When P63/mmc Al5C3N(0001) on Pca21 Bi2MoO6(110) is calculated with r2SCAN+rVV10, the W_sep is 0.927 J m-2, the shortest interatomic distance across the interface is 1.86 angstrom and the interface dipole barrier is -0.239 eV.
We ran r2SCAN+rVV10 with HSE06 band edges on a cubic TiC(100)/hexagonal CdS(10-10) stack (remark: this method failed a lab check: a barrier's change between two metals on one substrate) and found that its n-type Schottky barrier is 0.942 eV and its p-type Schottky barrier is 1.25 eV.
We ran HSE06 with r2SCAN's spin-orbit shift on the 2D heterostructure HfSe2/MoxW1−xTe2 (x = 0.75) and found that its computed band gap E_g of Mo0.75W0.25Te2 is 1.33 eV and its computed band gap E_g of HfSe2 is 1.13 eV.
Measurements on the interface of ZnSe with ZnTe find a valence band offset of 0.6 eV (ZnTe's edge is the higher, approximate value). When ZnTe/ZnSe, pseudomorphic on ZnSe0.5Te0.5(110) is calculated with HSE06 + SOC, the conduction-band edge of ZnSe above that of ZnTe is -1.06 eV, the valence-band edge of ZnTe above that of ZnSe is 1.02 eV, the computed band gap E_g of ZnTe is 1.90 eV and the computed band gap E_g of ZnSe is 1.86 eV.
We ran r2SCAN+rVV10 on AlB2-type YbSi2(11-20)/rhombohedral Bi2Se3(0001) and found that its shortest interatomic distance across the interface is 2.96 angstrom and its interface dipole barrier is -0.646 eV.
We ran r2SCAN+rVV10 on CsCl-type YbPd(110)/cubic Ge(110) and found that its shortest interatomic distance across the interface is 2.59 angstrom and its interface dipole barrier is -1.66 eV.
We ran r2SCAN+rVV10 on B2 TmTl(100)/fcc Ni(100) and found that its W_sep is 4.07 J m-2, its shortest interatomic distance across the interface is 2.35 angstrom and its contact potential difference is -1.59 eV.
We ran r2SCAN+rVV10 with HSE06 band edges on Mg(OH)2 on WTeS (remark: this method failed a lab check: barrier for holes) and found that its valence-band edge of WTeS above that of Mg(OH)2 is -0.319 eV.